Calculated properties

Task: estimate the DFT-LDA result for WTiC2 (tungsten titanium carbide) [No. 166].
Answer: mean atomic volume 10 Å³ per atom

Task: estimate the GGA-PBEsol result for CsInBr3 (cesium indium bromide) [No. 44] (-4.5% biaxial strain parallel to (001)).
Answer: strain-induced change in total energy 12.62 meV atom⁻¹ and mean in-plane stress σ∥ (positive = tensile) -1.187 GPa